Computed values

r2SCAN-D4//PBE0-D3(BJ) run on gas-phase reaction Zn(N(CH3)2)(C2H5) → ZnH(C2H5) + CH3NCH2 (remark: not checked against measurements) finished: molar enthalpy of reaction at 298 K = 109.0 kJ/mol
HSE06 run on alpha-beryllium oxide, Ga_Be, with the pure elements as reservoirs (remark: not checked against measurements) finished: defect formation energy at mid-gap = 4.43 eV, thermodynamically stable charge state at EF = E_VBM + Eg/2 = 1 e, E_form at the VBM (q = +1) = -0.35 eV, E_form at the VBM (q = -1) = 13.65 eV, E_form at the VBM (q = -3) = 31.04 eV
LDA on r2SCAN+rVV10 geometries run on m-Hf₀.₅Zr₀.₅O₂ (110) slab in vacuum (P21/c, 8 cation layers), Hf and Zr in alternate planes, at +3% biaxial strain, bare (remark: not checked against measurements) finished: E_surf (mean of both faces, relative to the equally strained crystal) = 1.54 J/m2, energy above the unstrained bulk P21/c phase = 591.3 meV per cation, bulk energy difference ΔE (equally strained parent crystal minus unstrained monoclinic P21/c) = 103.0 meV per cation, abs. face-to-face vacuum-level offset = 0.01 eV
LDA run on polar orthorhombic (Pca21) Hf0.5Zr0.5O2 with Ga on 12.5% of the cation sites and Ta on 12.5% of the cation sites, stress-free, one quasi-random Hf12Zr12Ga4Ta4O64 cell, single domain, axis 1 the long one and 3 along the polarization as counted from fluorite (remark: not checked against measurements; uncertain, as one strain is very soft) finished: piezoelectric strain coefficient d31 = -5.7 pm/V, piezoelectric strain coefficient d32 = -2.4 pm/V, piezoelectric strain coefficient d15 = -4.5 pm/V, piezoelectric strain coefficient d24 = 12.5 pm/V
transition-state theory on rev-vdW-DF2//r2SCAN+rVV10 run on clean ruthenium (0001) surface, reaction HfCp(OMe)3 → Hf(C5H5)(OMe)2* + OMe* (HfCp(OMe)3 = (cyclopentadienyl)trimethoxohafnium), 1.01 nm² cell, gas at 10 Pa (remark: this method missed its lab check on sticking probabilities; with estimated vibrations) finished: common logarithm of the forward reaction rate coefficient (per second, from the adsorbed state) at 250 °C = 8.8
transition-state theory on rev-vdW-DF2//r2SCAN+rVV10 run on a-SiO₂ with a surface OH coverage of 4.1 per nm², reaction O-H* + Ru(tmm)(CO)3 → O-Ru(CO)3(tmm·H)* (Ru(tmm)(CO)3 = tricarbonyl(trimethylenemethane)ruthenium) at a full inhibitor layer of CF3COOH (bound by CF3COOH + OH* → C2O2F3* + H2O; 3.4 per nm²), 1.45 nm² cell, gas at 10 Pa (remark: not checked against measurements; a higher saddle may lie on the way; from a constrained structure, not a true saddle; one patch of a glass that a learned potential made; the product can fall back, so it assumes a further step that takes 1 s; the slab has a lower form; with estimated vibrations) finished: log10(r_net / s⁻¹) per site at 150 °C, competing reactions neglected = -29.3, log10(r_net / s⁻¹) per site at 250 °C, competing reactions neglected = -26.5, log10(r_net / s⁻¹) per site at 350 °C, competing reactions neglected = -24.5
r2SCAN + a Boltzmann size-effect model run on Ni₂In₃ [P3̄m1], averaged over orientations, single crystal with fully diffuse surfaces (remark: not checked against measurements; its bulk resistivity comes from a calculation that missed its lab check) finished: 295 K resistivity of a 5 nm-thick film = 21.2 μΩ-cm, 295 K resistivity of a 10 nm-thick film = 14.8 μΩ-cm, 295 K resistivity of a 20 nm-thick film = 11.2 μΩ-cm, 295 K resistivity of a 50 nm-thick film = 8.83 μΩ-cm
LDA run on hexagonal 4H-RbTaO₃, stress-free (remark: not checked against measurements; the 4H hexagonal cell's phonons weren't tested) finished: energy relative to perovskite = 429.6 meV per formula unit
transition-state theory on r2SCAN+rVV10 run on OH-terminated a-WO₃ (4.1 OH/nm²) as a model for tungsten native oxide, bis(ethylcyclopentadienyl)ruthenium adsorbed on a full inhibitor layer of butylphosphonic acid (bound by BuPO3H2 + OH* → PC4H10O3* + H2O; 1.4 per nm²), 1.46 nm² cell, gas at 10 Pa (remark: not checked against measurements; its electronic state is in doubt; one patch of a glass that a learned potential made; with estimated vibrations) finished: log10 of the fractional coverage of physisorbed or chemisorbed intact molecules in equilibrium with the gas at 250 °C, not counting reactions = -5.0
rev-vdW-DF2//r2SCAN+rVV10 run on hydroxylated bixbyite In2O3(111), with 3.4 bridging OH per nm², after adsorbing 0.6 HF per nm², 1.78 nm² cell finished: shift of the vacuum level from the unmodified surface, relative to the potential deep in the slab = 0.36 eV
DD-RSH-CAM run on 4H-silicon carbide [P6₃mc], Ca_Si, on the 2a site with 4 C neighbours at a mean 1.88 Å finished: emission linewidth at room temperature for hole capture by the -2 charge state = 0.41 eV
one-shot HSE06 on r2SCAN+rVV10 orbitals and geometries run on substrate-free HfO₂ film 6 cation layers thick, cut parallel to the (001) plane of the tetragonal P42/nmc crystal, indexed on a 3.6 × 3.6 × 5.2 Å cell, with 1 NH3 taken up on each face per 25 Å² cell (remark: not checked against measurements; the film left that phase as it relaxed, and what it became depends on the search; sensitive to the arrangement of H; the k-mesh can miss a band edge) finished: ionisation potential averaged over the two faces = 6.66 eV, Eea averaged over the two sides = 1.31 eV, calculated bandgap (counting any surface states) = 5.35 eV
r2SCAN-D4//ωB97X-D3(BJ) run on dissociation of an isolated SiH₃(NSi₂H₆) molecule into SiH₂(NSi₂H₆) and H⁻ upon capture of a free electron (remark: not checked against measurements) finished: thermochemical threshold Eth(0 K) = 3.00 eV
ωB97M-V/SMD//B3LYP-D4 run on the aqueous cleavage of the Si-N bond of SiH3-NHSiH3 (a cluster model of hydrogen-rich nitride or polysilazane) by water, 3 further explicit waters, in pure water, associative path (remark: this method missed its lab check; a structure keeps a stray imaginary mode) finished: Gibbs energy of the third transition state relative to the separated reactants (Si-N breaks and Si-O breaks, 25 °C) = 88.7 kJ/mol
HISS run on nitrogen substituting for oxygen in amorphous InGaZnO₄ generated with a cooling rate of 270 K/ps, at an O site originally bonded to Zn at 1.93 Å, In at 2.06 Å, In at 2.13 Å (remark: a learned potential made the glass; not checked against measurements, and a related check on crystals missed; a single hole may be bound too weakly; one site in one model) finished: (0/−) CTL below the CBM = 0.04 eV, acceptor ionization energy (0/−) = 3.32 eV
r2SCAN run on W at the coincidence interface of Ru(0001) with bcc Ta(110), substituting on the most open Ru site, one solute atom per 0.76 nm², matched at 6:5 surface cells, rotated by 19.5°, Ta strained by 0.2% and -1.8% (remark: not checked against measurements; an idealized interface, with no sites tried inside the Ta) finished: impurity segregation energy with respect to the substitutional position in bulk Ru (negative = attractive) = 0.33 eV